Computed values

| compound | space group | system | method | remark | result |
|---|---|---|---|---|---|
| gas-phase oxidative addition Rh(EtCp)(CO) + PH3 → RhH(EtCp)(PH2)(CO) | - | - | PBE0-D3(BJ)//ωB97X-D3(BJ) | the same calculation in ωB97M-V missed its lab check on transition metals' reaction enthalpies | enthalpy change of the reaction at 298 K -181.0 kJ/mol |
| the reaction MoCl4* → MoCl3* + Cl* on Mo(110) precovered with 10.7 CO per nm² | - | 1.12 nm² cell | RPBE//rev-vdW-DF2 | the saddle has no imaginary mode on a rigid slab; it binds differently on the clean surface | ΔE_TS relative to the clean surface (gas-phase reference for both) 6.51 eV |
| RuTi | Pm3̄m | Zr diffusing by the vacancy mechanism, from substitutional Zr on the Ru sublattice plus an Ru vacancy, the most stable pair having Zr on an Ti site | PBEsol on r2SCAN geometries | not checked against measurements; a structure wasn't relaxed in its final electronic state; an upper bound; activation energies built on it missed their lab check | activation energy for migration in three dimensions 4.43 eV |
| diamond cubic Si | Fd-3m | As on Si's site next to As on Si's site, net spin 1 μB at charge +1 and 0 μB at charge 0 | r2SCAN | it has rearranged away from the named sites; the pair isn't bound at some charges; one vibration describes it poorly; such barriers missed their lab check, and real ones can be far lower | classical hole capture barrier at charge 0 from the configuration coordinate diagram 0.00 eV |
| interstitial F in the subsurface of Si-terminated IrSi(011) | - | b shortest, c longest (b < a < c), F layer of 5.1 nm⁻², 4 per cell, least tightly bound atom in the most stable site between 2.15 and 4.3 Å below the surface, with the others still on the surface | r2SCAN+rVV10 on rescaled rev-vdW-DF2 geometries | the same calculation in rev-vdW-DF2 missed its lab check on pure metals; a whole plane shifted sideways, so it may depend on the slab's size | energy with respect to surface-adsorbed F 4.86 eV |
| reaction 7 Al(CH3CH(CH2)CH3)3(g) + Zr(N(CH3)2)4(g) → ZrAl3(s) + 4 Al(CH3CH(CH2)CH3)2(N(CH3)2)(g) + 13 CH3C(CH2)CH3(g) + 13/2 H2(g) | - | - | r2SCAN+rVV10//rev-vdW-DF2 | this method missed its lab check, putting depositions too far uphill | ΔE_elec of reaction 8.35 eV; reaction free energy ΔG(T = 200 °C, p_i = 1 bar for each gas) -4.01 eV; reaction free energy ΔG(T = 300 °C, p_i = 1 bar for each gas) -6.22 eV; reaction free energy ΔG(T = 400 °C, p_i = 1 bar for each gas) -8.43 eV |
| amorphous oxide of In and Zn in the atomic ratio 1:2 | - | O atom (bonded to 4 Zn; 3.22 Å from the defect) at an O vacancy (charge +2; the missing O was bonded to 1 In and 3 Zn; nearest metals Zn at 2.5 Å, In at 2.8 Å, Zn at 2.9 Å, Zn at 3.0 Å and Zn at 3.1 Å) | r2SCAN | not checked against measurements; a learned potential made the glass; without the cell's charged background, about 0.2 eV higher per unit of positive charge; with the core hole its sign may differ | O 1s binding energy shift in the initial-state approximation, relative to the O mean in the pristine film 0.23 eV; O 1s BE shift (initial state only, same atom, defective minus pristine) 0.12 eV |
| fluorite calcium difluoride | - | substitutional Nb on the Ca site (NbCa) | HSE06 | - | minimum Nb–F interatomic distance in charge state 0 2.32 Å; off-centre displacement of the Nb atom at charge 0 0.00 Å; minimum Nb–F interatomic distance in charge state -1 2.45 Å; off-centre displacement of the Nb atom at charge -1 0.03 Å |
| added oxygen atom in amorphous Ir₄₅Ta₅₅ | - | without quantum tunnelling, averaged across cells | PBEsol + harmonic transition-state theory on rescaled r2SCAN geometries and vibrations | not checked against measurements; the glass itself settled at a site, which makes this unsure; a most stable site has a host atom moved to another place, and a lower one may have been missed; a site's energy may be too low, if the glass itself settled; for H in metallic glasses such barriers are mostly above the measured ones; a learned potential made the glass; may be off by several orders of magnitude | log10 diffusivity (m²/s, 25 °C) -41.3; log10 diffusivity (m²/s, 100 °C) -34.3; log10 diffusivity (m²/s, 400 °C) -22.0 |
| amorphous oxide of In and Zn in the atomic ratio 1:1 | - | In atom (neighbours O at 2.16, 2.21, 2.23, 2.25 and 2.32 Å; H at 1.80 Å; nearest metal Zn at 2.98 Å; 1.8 Å from the defect) at interstitial H (charge -1; as H on metal; nearest metals In at 1.8 Å, In at 2.7 Å, Zn at 2.9 Å, In at 2.9 Å and Zn at 3.5 Å) | LAK on r2SCAN geometries | such values missed their lab check, which had only other elements; a learned potential made the glass; the structure isn't a minimum in HSE06; usually not the lowest form at this charge; the sign means little, as η is near 1 | indium-115 quadrupolar coupling C_Q 209 MHz; η_Q 0.97 |
| attack of HF(aq) that breaks the Si–N bond of Si(NH₂)₃-NH₂ (a cluster representing silicon nitride) | - | 4 additional explicit water molecules, 1 M etchant, associative mechanism | DLPNO-CCSD(T)/CBS//B3LYP-D4 plus ωB97M-V/SMD solvation | this method missed its lab check; ωB97M-V's Si-N barriers are far below those from measured etch rates | ΔG‡(25 °C, largest rise from reactants or any earlier minimum) 18.5 kJ/mol; lg(k/s⁻¹) per bond from Eyring theory at 25 °C and c(etchant) = 1 mol/L 9.6 |
| amorphous HfO₂ (6.7 OH per nm²) after substitution of F for OH at 3.3 per nm² | - | recoil ejection of F from the surface, F bonded to 2 Hf atoms of the slab and 1.93 Å lower than the highest atom, initial velocity along the outward normal, 1.19 nm² supercell, T = 0 K | r2SCAN molecular dynamics | not checked against measurements; the fragment may still share charge with the slab where its flight was stopped; a learned potential made the glass; from the kinematics of one elastic head-on hit from behind, so not a sputtering threshold | minimum incident He ion energy to reach the recoil threshold 16.7 eV; minimum incident Ne ion energy to reach the recoil threshold 9.64 eV; minimum incident Ar ion energy to reach the recoil threshold 11.0 eV; minimum incident Kr ion energy to reach the recoil threshold 16.0 eV; minimum incident Xe ion energy to reach the recoil threshold 21.8 eV; electron beam energy at the knock-on threshold 77.5 keV |
| scandium trialuminide (Al₃Sc) | Pm3̄m | random substitution of scandium by niobium, 12% of Sc sites, equivalent to 2.9 per 100 total lattice sites | PBEsol | - | typical Nb–Nb nearest-neighbor distance 5.12 Å; typical separation of Nb from its nearest Sc neighbour 4.04 Å; typical separation of Nb from its nearest Al neighbour 2.84 Å; typical Sc–Sc nearest-neighbor distance 4.04 Å; typical separation of Sc from its nearest Al neighbour 2.86 Å; typical Al–Al nearest-neighbor distance 2.86 Å |
| gaseous Ta(NMe2)3 | - | name: tris(dimethylamido)tantalum | binary-encounter-Bethe (BEB) theory on G0W0 levels//ωB97X-D3(BJ) | not checked against measurements | electron-impact ionisation rate coefficient for Maxwellian electrons at kT = 2 eV 6e-15 m³/s; electron-impact ionisation rate coefficient for Maxwellian electrons at kT = 3 eV 2.2e-14 m³/s; electron-impact ionisation rate coefficient for Maxwellian electrons at kT = 5 eV 8e-14 m³/s; electron-impact ionisation rate coefficient for Maxwellian electrons at kT = 10 eV 3e-13 m³/s |
| NH₂-, OH- and NH-terminated amorphous Si₂N₂O (1.7, 3.4 and 3.4 per nm², respectively) | - | F atom (in C2HF3O2; bonded to C; one of 3 alike) of reacted CF3COOH (inserted into a surface Si-N bond), 0.85 nm⁻² coverage | r2SCAN ΔSCF on r2SCAN+rVV10 geometries | its lab check passed, but had no case like this; one small patch, and a learned potential made the glass; the surface is metastable, as it has a lower form; other products may be lower | E_B(F 1s) (adsorbate-free surface E_vac = 0, calibrated to one experimental line) 693.13 eV |
| amorphous In-Ga oxide (In:Ga = 2:1) | - | O atom (bonded to 2 In and 1 Ga; 2.94 Å from the defect) at an O vacancy holding one H (charge +1; as H on metal; the missing O was bonded to 4 In; nearest metals In at 2.1 Å, In at 2.1 Å, In at 2.4 Å, In at 2.5 Å and Ga at 3.4 Å) | r2SCAN | not checked against measurements; a learned potential made the glass; without the cell's charged background, about 0.2 eV higher per unit of positive charge; with the core hole its sign may differ | O 1s binding energy shift in the initial-state approximation, relative to the O mean in the pristine film -0.31 eV; O 1s BE shift (initial state only, same atom, defective minus pristine) 0.05 eV |
| antipolar orthorhombic (Pbca) ZrO2 with Mg on 6.25% of the cation sites and Ta on 12.5% of the cation sites | - | stress-free, one quasi-random Zr26Ta4Mg2O64 cell | PBEsol | not checked against measurements | short lattice constant of the pseudocubic cell 4.996 Å; second-longest pseudocubic lattice parameter 5.050 Å; length of the longest pseudocubic cell edge 5.221 Å |
| amorphous In-Ga oxide (In:Ga = 1:2) | - | O atom (bonded to 1 In and 2 Ga; 2.91 Å from the defect) at an O vacancy (charge 0; the missing O was bonded to 3 Ga; nearest metals Ga at 1.6 Å, Ga at 1.7 Å, Ga at 2.3 Å, Ga at 2.9 Å and Ga at 3.1 Å) | r2SCAN | not checked against measurements; a learned potential made the glass; with the core hole its sign may differ | O 1s binding energy shift in the initial-state approximation, relative to the O mean in the pristine film 0.18 eV; O 1s BE shift (initial state only, same atom, defective minus pristine) -0.19 eV |
| ferroelectric t-PbZr₀.₅Ti₀.₅O₃(001) (P4mm) between (001)-oriented palladium plates with no voltage across them | - | 16 cation planes thick, ending in (Zr,Ti)O2 below and PbO above, ordered alloy, fcc Pd strained to fit the film, single domain, polarized away from the top interface | PBEsol with a finer k-mesh on r2SCAN+rVV10 geometries | the same calculation in HSE06 missed its lab check; an interface reacted | Φ_n (P pointing away from the interface) 1.54 eV; electron SBH at the interface on the head side of the polarization vector 0.37 eV; hole Schottky barrier height with polarization pointing away from the interface 0.86 eV; Φ_p (P pointing toward the interface) 2.03 eV |
| aqueous Nb-O scission with HCl as the etching species (NbO(OH)₂-ONbO(OH)₂ cluster for Nb₂O₅) | - | microsolvated by 3 additional H2O, c(preassociated etchant) = 1 mol/L, entering ligand first adds to the metal center | r2SCAN-D4/SMD//B3LYP-D4 | this method missed its lab check; the change with temperature is unreliable; the metal has fewer neighbors than in many solids, so may react far more easily than its film; the metal may hold too few waters; ωB97M-V's barriers on metals are below measured ones; forms with a further bridge, which can be much lower, were left out | lg(k/s⁻¹) per bond from Eyring theory at 80 °C and c(preassociated etchant) = 1 mol/L 7.6 |
| adsorbate-free Rh(111) surface | - | ordered monolayer of the carboxylic acid C5H10O2 (R-COOH → RCOO* + ½ H2, R = butyl), grafting density 4.02 molecules/nm², 1 per simulation cell | BEEF-vdW on rev-vdW-DF2 geometries | not checked against measurements | energy change per molecule on reaction of the gas with the uncoated surface (negative if energy is released) -0.82 eV; work function of the bare surface 5.36 eV |
| β-Si₃N₄(0001) (F: 6.0 nm⁻², NH: 6.0 nm⁻²) | - | etch step (*N)SiF3 + H(g) → *N• + SiHF3(g) (H• breaking the last Si-N back bond, from the Si side; once the site has reacted with 2 HF), in-plane cell area of 1.50 nm² | r2SCAN+rVV10 | this method missed its lab check on barriers; a lower path may exist; semilocal DFT tends to lower or remove radicals' barriers | barrier height ΔE‡ above the adsorbed pre-reaction complex 0.78 eV; barrier height relative to the separated reactants 0.70 eV; reverse barrier height measured from the adsorbed product state 0.36 eV; overall activation barrier including desorption (largest uphill energy difference from any state to a later one) 0.85 eV |
| bare ruthenium (0001) substrate | - | band of the bend of CH bonded to two C and two Ru (mixed with the bend of CH bonded to two C and Ru; the higher in wavenumber of 2 such; one mode per cell) at the reacting site before the step C5H5* → C5H4* + H* (earlier: Cp is adsorbed alone), simulation cell of 1.0 nm² | r2SCAN+rVV10 | not checked against measurements | infrared band strength per cell for out-of-plane polarisation 0.6 km/mol |
| non-crystalline In–Ga–Zn oxide with [In]:[Ga]:[Zn] = 1:2:1 | - | O atom (neighbours Ga at 1.93 Å (which has 4 O), Ga at 1.97 Å (4 O), In at 2.34 Å (5 O), In at 2.36 Å (6 O); 3.12 Å from the defect) at an O vacancy holding one H (charge 0; as H on metal; the missing O was bonded to 1 In, 1 Ga and 1 Zn; nearest metals Zn at 1.7 Å, Ga at 2.0 Å, In at 2.6 Å, Ga at 3.1 Å and Ga at 3.3 Å) | HSE06 on r2SCAN geometries | not checked against measurements; a learned potential made the glass; it may ionize in a larger cell; this form is never the stable one in HSE06 | ¹⁷O isotropic hfcc -49.1 MHz; smallest-magnitude principal value of the ¹⁷O hyperfine tensor -40.7 MHz; intermediate-magnitude principal value of the ¹⁷O hyperfine tensor -41.1 MHz; ¹⁷O hyperfine tensor eigenvalue of greatest magnitude -65.5 MHz |
| zero-bias junction of FE Hf₀.₅Zr₀.₅O₂(001) (Pca2_1) with O-terminated RuO₂(100) on both sides | - | 8 cation planes thick, ordered alloy, rutile RuO2 strained to fit the film, abrupt single-domain model, polarization counted from cubic fluorite, with 1/2 N added for each outermost cation at its top interface, at the bottom electrode | PBEsol with a finer k-mesh on r2SCAN+rVV10 geometries | the same calculation in r2SCAN+rVV10 missed its lab check; sensitive to spin; includes any change in the interface's bonding | ferroelectric modulation of the electron barrier height (polarisation away from minus towards the electrode) 1.48 eV |
| tantalum disilicide (TaSi₂) | P6₂22 | S at a vacancy trap on the Ta sublattice, S coordinated by 5 Si and 1 Ta | r2SCAN+rVV10 on rescaled r2SCAN geometries | not checked against measurements | E_b of interstitial S to the vacancy (no ZPE, E_b > 0 for attraction) 3.90 eV; trapping energy of interstitial sulfur at the vacancy (positive if trapping is favourable, including r2SCAN zero-point energy) 3.91 eV |
| a bilayer of SnSSe (Se-Sn-S from the bottom) on HfSe2 midway between AbC AbC and AbC BcA stacking | - | sites lettered from the bottom, anions in capitals, strained to a common lattice | LDA | not checked against measurements | total energy relative to the AbC AbC-stacked bilayer 26.71 meV per unit cell; vertical distance between the nearest atomic planes of adjacent layers 3.028 Å; ΔV (top vacuum − bottom vacuum) -315.3 mV |
| θ-aluminum(III) oxide | - | substitutional N on the O site (NO), charge +2, at a 3-fold site of O, C1 symmetry, local vibrational mode: the only one, mainly a stretch of O-N | r2SCAN | its lab check passed, but had no case like this | ω_harm 1031 cm⁻¹; ν̃_harm (¹⁴N → ¹⁵N at the defect's N) 1012 cm⁻¹; ω_harm (¹⁶O→¹⁸O, one O at 1.40 Å from defect N) 1007 cm⁻¹ |
| (100) HfF₄ | - | ligand transfer F* + BBr3 → Br* + BFBr2, which hands Br to a top Hf atom (originally bonded to 6 F), cell area 1.52 nm² | HSE06-D3(BJ)//r2SCAN+rVV10 | not checked against measurements | energy of the lowest-energy bound state located relative to the separated reactants -1.14 eV; ΔE from the most strongly bound state found to the isolated products 0.66 eV |
| gaseous BMe2(SMe) | - | name: (methanethiolato)dimethylborane | G0W0@ωB97X-D3(BJ)//ωB97X-D3(BJ) | not checked against measurements | negative of the energy of occupied level 10 relative to vacuum, counted from the highest, degenerate levels grouped 20.6 eV; negative of the energy of occupied level 11 relative to vacuum, counted from the highest, degenerate levels grouped 22.1 eV; negative of the energy of occupied level 12 relative to vacuum, counted from the highest, degenerate levels grouped 22.9 eV; negative of the energy of occupied level 13 relative to vacuum, counted from the highest, degenerate levels grouped 24.4 eV |
| Co_i in amorphous WO₃ | - | total cell charge +3, mean over cells of the lowest-energy site | r2SCAN | a learned potential made the glass | Bader charge on the Co atom 1.74 e; total spin magnetic moment 4 Bohr magnetons |
| copper dialuminide (CuAl₂) | I4/mcm | free-standing (101) slab, 1.12 nm thick,, 18 atomic layers thick, terminated on each side by Al 0.34 Å above the next Cu plane before relaxation, ordered top-side H adsorption at 4.3×10¹⁴ atoms/cm², [11̄1̄] transport at 300 K | r2SCAN | not checked against measurements; for the clean film: partly reconstructed from the ideal cut | ballistic conductance ratio G/G_clean (same crystallographic direction) 0.875 |